According to r2SCAN+rVV10, vacancy-ordered double perovskite Cs2PdBr6 (Fm-3m) has an energy required to release solid Br of 0.53 eV atom⁻¹ and a weight loss as bromine in the first decomposition step of 18.8 %.